Computed values

Task: estimate the binary-encounter-Bethe (BEB) theory on G0W0 levels//ωB97X-D3(BJ) result for gaseous RhCp(C2Me2)(CO) (name: (2-butyne)(carbonyl)(cyclopentadienyl)rhodium) (remark: not checked against measurements).
Answer: total electron-impact ionization cross section at 50 eV 31.6 Å², total electron-impact ionization cross section at 70 eV 33.3 Å², total electron-impact ionization cross section at 100 eV 32.4 Å², total electron-impact ionization cross section at 200 eV 25.8 Å², total electron-impact ionization cross section at 500 eV 15.3 Å² and total electron-impact ionization cross section at 1000 eV 9.27 Å²

Task: estimate the binary-encounter-Bethe (BEB) theory on G0W0 levels//ωB97X-D3(BJ) result for gaseous InMe(NMe3) (name: methyl(trimethylamine)indium) (remark: not checked against measurements).
Answer: total electron-impact ionization cross section at 50 eV 19.5 Å², total electron-impact ionization cross section at 70 eV 20.3 Å², total electron-impact ionization cross section at 100 eV 19.6 Å², total electron-impact ionization cross section at 200 eV 15.6 Å², total electron-impact ionization cross section at 500 eV 9.21 Å² and total electron-impact ionization cross section at 1000 eV 5.62 Å²

Q: What does binary-encounter-Bethe (BEB) theory on G0W0 levels//ωB97X-D3(BJ) give for gaseous InMe2(CH2Ph) (name: (benzyl)dimethylindium) (remark: not checked against measurements)?
A: The total electron-impact ionization cross section at 50 eV is 27.4 Å², the total electron-impact ionization cross section at 70 eV is 28.7 Å², the total electron-impact ionization cross section at 100 eV is 27.7 Å², the total electron-impact ionization cross section at 200 eV is 21.9 Å², the total electron-impact ionization cross section at 500 eV is 12.9 Å² and the total electron-impact ionization cross section at 1000 eV is 7.83 Å².

Task: estimate the binary-encounter-Bethe (BEB) theory on G0W0 levels//ωB97X-D3(BJ) result for gaseous OsCl (name: osmium monochloride) (remark: not checked against measurements).
Answer: total electron-impact ionization cross section at 50 eV 10.9 Å², total electron-impact ionization cross section at 70 eV 11.1 Å², total electron-impact ionization cross section at 100 eV 10.5 Å², total electron-impact ionization cross section at 200 eV 8.09 Å², total electron-impact ionization cross section at 500 eV 4.66 Å² and total electron-impact ionization cross section at 1000 eV 2.81 Å²

Q: What does binary-encounter-Bethe (BEB) theory on G0W0 levels//ωB97X-D3(BJ) give for gaseous WCp2H2 (name: bis(cyclopentadienyl)dihydridotungsten) (remark: not checked against measurements)?
A: The total electron-impact ionization cross section at 50 eV is 31.8 Å², the total electron-impact ionization cross section at 70 eV is 32.8 Å², the total electron-impact ionization cross section at 100 eV is 31.3 Å², the total electron-impact ionization cross section at 200 eV is 24.3 Å², the total electron-impact ionization cross section at 500 eV is 14.0 Å² and the total electron-impact ionization cross section at 1000 eV is 8.43 Å².

Task: estimate the binary-encounter-Bethe (BEB) theory on G0W0 levels//ωB97X-D3(BJ) result for gaseous Mo(EtCp)(CO)(NO) (name: carbonyl(ethylcyclopentadienyl)(nitrosyl)molybdenum) (remark: not checked against measurements).
Answer: total electron-impact ionization cross section at 50 eV 28.7 Å², total electron-impact ionization cross section at 70 eV 30.4 Å², total electron-impact ionization cross section at 100 eV 29.7 Å², total electron-impact ionization cross section at 200 eV 23.8 Å², total electron-impact ionization cross section at 500 eV 14.1 Å² and total electron-impact ionization cross section at 1000 eV 8.61 Å²

Q: What does binary-encounter-Bethe (BEB) theory on Hartree-Fock orbitals with an ωB97M-V threshold give for gaseous YH(NEtMe)2 (name: bis(ethylmethylamido)hydridoyttrium) (remark: not checked against measurements)?
A: The total electron-impact ionization cross section at 50 eV is 24.4 Å², the total electron-impact ionization cross section at 70 eV is 25.8 Å², the total electron-impact ionization cross section at 100 eV is 25.1 Å², the total electron-impact ionization cross section at 200 eV is 19.8 Å², the total electron-impact ionization cross section at 500 eV is 11.6 Å² and the total electron-impact ionization cross section at 1000 eV is 7.02 Å².

Q: What does binary-encounter-Bethe (BEB) theory on G0W0 levels//ωB97X-D3(BJ) give for gaseous HfCp2 (name: bis(cyclopentadienyl)hafnium) (remark: not checked against measurements; a ground state's spin is unsure)?
A: The total electron-impact ionization cross section at 50 eV is 30.6 Å², the total electron-impact ionization cross section at 70 eV is 31.3 Å², the total electron-impact ionization cross section at 100 eV is 29.8 Å², the total electron-impact ionization cross section at 200 eV is 23.0 Å², the total electron-impact ionization cross section at 500 eV is 13.2 Å² and the total electron-impact ionization cross section at 1000 eV is 7.96 Å².

Q: What does binary-encounter-Bethe (BEB) theory on G0W0 levels//ωB97X-D3(BJ) give for gaseous TiCp2Cl (name: chlorobis(cyclopentadienyl)titanium) (remark: not checked against measurements)?
A: The total electron-impact ionization cross section at 50 eV is 30.3 Å², the total electron-impact ionization cross section at 70 eV is 31.7 Å², the total electron-impact ionization cross section at 100 eV is 30.6 Å², the total electron-impact ionization cross section at 200 eV is 24.0 Å², the total electron-impact ionization cross section at 500 eV is 14.0 Å² and the total electron-impact ionization cross section at 1000 eV is 8.48 Å².

Task: estimate the binary-encounter-Bethe (BEB) theory on G0W0 levels//ωB97X-D3(BJ) result for gaseous Al(iPr)Cl (name: chloro(isopropyl)aluminium) (remark: not checked against measurements).
Answer: total electron-impact ionization cross section at 50 eV 15.5 Å², total electron-impact ionization cross section at 70 eV 15.9 Å², total electron-impact ionization cross section at 100 eV 15.1 Å², total electron-impact ionization cross section at 200 eV 11.5 Å², total electron-impact ionization cross section at 500 eV 6.52 Å² and total electron-impact ionization cross section at 1000 eV 3.90 Å²

Task: estimate the binary-encounter-Bethe (BEB) theory on G0W0 levels//ωB97X-D3(BJ) result for gaseous Ga(NH3) (name: amminegallium) (remark: not checked against measurements).
Answer: total electron-impact ionization cross section at 50 eV 8.30 Å², total electron-impact ionization cross section at 70 eV 8.22 Å², total electron-impact ionization cross section at 100 eV 7.67 Å², total electron-impact ionization cross section at 200 eV 5.97 Å², total electron-impact ionization cross section at 500 eV 3.64 Å² and total electron-impact ionization cross section at 1000 eV 2.29 Å²

Task: estimate the binary-encounter-Bethe (BEB) theory on G0W0 levels//ωB97X-D3(BJ) result for gaseous Ir(cod) (name: (1,5-cyclooctadiene)iridium) (remark: not checked against measurements).
Answer: total electron-impact ionization cross section at 50 eV 31.0 Å², total electron-impact ionization cross section at 70 eV 31.9 Å², total electron-impact ionization cross section at 100 eV 30.5 Å², total electron-impact ionization cross section at 200 eV 23.8 Å², total electron-impact ionization cross section at 500 eV 13.8 Å² and total electron-impact ionization cross section at 1000 eV 8.29 Å²

Q: What does binary-encounter-Bethe (BEB) theory on G0W0 levels//ωB97X-D3(BJ) give for gaseous Rh(CO)(CNMe) (name: carbonyl(methyl isocyanide)rhodium) (remark: not checked against measurements)?
A: The total electron-impact ionization cross section at 50 eV is 16.7 Å², the total electron-impact ionization cross section at 70 eV is 17.6 Å², the total electron-impact ionization cross section at 100 eV is 17.3 Å², the total electron-impact ionization cross section at 200 eV is 14.1 Å², the total electron-impact ionization cross section at 500 eV is 8.47 Å² and the total electron-impact ionization cross section at 1000 eV is 5.19 Å².

Task: estimate the binary-encounter-Bethe (BEB) theory on G0W0 levels//ωB97X-D3(BJ) result for gaseous InMe2(NMe2) (name: (dimethylamido)dimethylindium) (remark: not checked against measurements).
Answer: total electron-impact ionization cross section at 50 eV 19.2 Å², total electron-impact ionization cross section at 70 eV 20.3 Å², total electron-impact ionization cross section at 100 eV 19.7 Å², total electron-impact ionization cross section at 200 eV 15.7 Å², total electron-impact ionization cross section at 500 eV 9.31 Å² and total electron-impact ionization cross section at 1000 eV 5.68 Å²

Task: estimate the binary-encounter-Bethe (BEB) theory on G0W0 levels//ωB97X-D3(BJ) result for gaseous InMe(OAc) (name: (acetato)(methyl)indium) (remark: not checked against measurements).
Answer: total electron-impact ionization cross section at 50 eV 14.3 Å², total electron-impact ionization cross section at 70 eV 15.5 Å², total electron-impact ionization cross section at 100 eV 15.4 Å², total electron-impact ionization cross section at 200 eV 12.8 Å², total electron-impact ionization cross section at 500 eV 7.86 Å² and total electron-impact ionization cross section at 1000 eV 4.87 Å²

Q: What does binary-encounter-Bethe (BEB) theory on G0W0 levels//ωB97X-D3(BJ) give for gaseous ZrCl(NMe2)2 (name: chlorobis(dimethylamido)zirconium) (remark: not checked against measurements)?
A: The total electron-impact ionization cross section at 50 eV is 25.3 Å², the total electron-impact ionization cross section at 70 eV is 26.4 Å², the total electron-impact ionization cross section at 100 eV is 25.4 Å², the total electron-impact ionization cross section at 200 eV is 19.8 Å², the total electron-impact ionization cross section at 500 eV is 11.5 Å² and the total electron-impact ionization cross section at 1000 eV is 6.94 Å².

Task: estimate the binary-encounter-Bethe (BEB) theory on G0W0 levels//ωB97X-D3(BJ) result for gaseous TaHCl (name: chlorohydridotantalum) (remark: not checked against measurements; a ground state's spin is unsure).
Answer: total electron-impact ionization cross section at 50 eV 10.1 Å², total electron-impact ionization cross section at 70 eV 10.2 Å², total electron-impact ionization cross section at 100 eV 9.54 Å², total electron-impact ionization cross section at 200 eV 7.21 Å², total electron-impact ionization cross section at 500 eV 4.09 Å² and total electron-impact ionization cross section at 1000 eV 2.45 Å²

Q: What does binary-encounter-Bethe (BEB) theory on Hartree-Fock orbitals with an ωB97M-V threshold give for gaseous Co(vtms)(CO)(NO) (name: carbonyl(nitrosyl)(vinyltrimethylsilane)cobalt) (remark: not checked against measurements; its ionization threshold is unsure; Hartree-Fock's electronic state differs from DFT's, so it's rougher; spin-contaminated)?
A: The total electron-impact ionization cross section at 50 eV is 21.6 Å², the total electron-impact ionization cross section at 70 eV is 23.7 Å², the total electron-impact ionization cross section at 100 eV is 23.8 Å², the total electron-impact ionization cross section at 200 eV is 20.0 Å², the total electron-impact ionization cross section at 500 eV is 12.3 Å² and the total electron-impact ionization cross section at 1000 eV is 7.65 Å².

Q: What does binary-encounter-Bethe (BEB) theory on G0W0 levels//ωB97X-D3(BJ) give for gaseous MoCpBr (name: bromo(cyclopentadienyl)molybdenum) (remark: not checked against measurements)?
A: The total electron-impact ionization cross section at 50 eV is 22.3 Å², the total electron-impact ionization cross section at 70 eV is 22.9 Å², the total electron-impact ionization cross section at 100 eV is 21.8 Å², the total electron-impact ionization cross section at 200 eV is 16.9 Å², the total electron-impact ionization cross section at 500 eV is 9.72 Å² and the total electron-impact ionization cross section at 1000 eV is 5.85 Å².

Q: What does binary-encounter-Bethe (BEB) theory on G0W0 levels//ωB97X-D3(BJ) give for gaseous BMe2(NMe3) (name: dimethyl(trimethylamine)boron) (remark: not checked against measurements)?
A: The total electron-impact ionization cross section at 50 eV is 20.6 Å², the total electron-impact ionization cross section at 70 eV is 21.4 Å², the total electron-impact ionization cross section at 100 eV is 20.5 Å², the total electron-impact ionization cross section at 200 eV is 16.0 Å², the total electron-impact ionization cross section at 500 eV is 9.20 Å² and the total electron-impact ionization cross section at 1000 eV is 5.54 Å².

Q: What does binary-encounter-Bethe (BEB) theory on G0W0 levels//ωB97X-D3(BJ) give for gaseous Mo(PF3)2 (name: bis(trifluorophosphine)molybdenum) (remark: not checked against measurements; a ground state's spin is unsure)?
A: The total electron-impact ionization cross section at 50 eV is 17.1 Å², the total electron-impact ionization cross section at 70 eV is 18.9 Å², the total electron-impact ionization cross section at 100 eV is 19.2 Å², the total electron-impact ionization cross section at 200 eV is 16.5 Å², the total electron-impact ionization cross section at 500 eV is 10.4 Å² and the total electron-impact ionization cross section at 1000 eV is 6.51 Å².

Q: What does binary-encounter-Bethe (BEB) theory on G0W0 levels//ωB97X-D3(BJ) give for gaseous AlMe(OSiH3) (name: methyl(siloxo)aluminium) (remark: not checked against measurements)?
A: The total electron-impact ionization cross section at 50 eV is 12.0 Å², the total electron-impact ionization cross section at 70 eV is 12.3 Å², the total electron-impact ionization cross section at 100 eV is 11.8 Å², the total electron-impact ionization cross section at 200 eV is 9.05 Å², the total electron-impact ionization cross section at 500 eV is 5.18 Å² and the total electron-impact ionization cross section at 1000 eV is 3.11 Å².

Task: estimate the binary-encounter-Bethe (BEB) theory on G0W0 levels//ωB97X-D3(BJ) result for gaseous SiH(OEt)2 (name: diethoxohydridosilicon) (remark: not checked against measurements).
Answer: total electron-impact ionization cross section at 50 eV 17.4 Å², total electron-impact ionization cross section at 70 eV 18.6 Å², total electron-impact ionization cross section at 100 eV 18.2 Å², total electron-impact ionization cross section at 200 eV 14.6 Å², total electron-impact ionization cross section at 500 eV 8.62 Å² and total electron-impact ionization cross section at 1000 eV 5.24 Å²

Q: What does binary-encounter-Bethe (BEB) theory on G0W0 levels//ωB97X-D3(BJ) give for gaseous Ga(iPr) (name: isopropylgallium) (remark: not checked against measurements)?
A: The total electron-impact ionization cross section at 50 eV is 12.4 Å², the total electron-impact ionization cross section at 70 eV is 12.9 Å², the total electron-impact ionization cross section at 100 eV is 12.4 Å², the total electron-impact ionization cross section at 200 eV is 9.79 Å², the total electron-impact ionization cross section at 500 eV is 5.90 Å² and the total electron-impact ionization cross section at 1000 eV is 3.66 Å².